TiSi2 (Fddd, #70), freestanding 1.07 nm thick membrane with (001) surface orientation, made, short axis a, long axis c, 5 layers of atoms, ordered Cl adsorption on the top surface only, areal density 5.1 at./nm², temperature 300 K, transport direction [100]
functional: RPBE on rescaled r²SCAN geometries
remark: not checked against measurements; for the clean film: functionals differ widely on its moments
ballistic conductance ratio G/G_clean (same crystallographic direction): 0.836

TaN (P-6m2, #187), freestanding 1.3 nm thick membrane with (0001) surface orientation, made, 9 atomic planes, Ta termination on each side, ordered O adsorption on the top surface at 6.7 atoms nm⁻², [1-100] transport at 300 K
functional: RPBE on rescaled r²SCAN geometries
remark: not checked against measurements; a slightly lower magnetic state may exist; for the clean film: functionals differ widely on its moments
ballistic conductance ratio G/G_clean (same crystallographic direction): 0.896

Co (P6_3/mmc, #194), freestanding 1.19 nm thick membrane with (0001) surface orientation, made, slab of 6 atomic layers, ordered Cl adlayer (9.6 atoms/nm²) on the top surface, 300 K, transport along [11-20]
functional: r²SCAN on rescaled PBEsol geometries
remark: not checked against measurements; the adsorbed atoms are so close that they probably repel and overlap; for the clean film: a lower magnetic state may have been missed
ballistic conductance ratio G/G_clean (same crystallographic direction): 0.892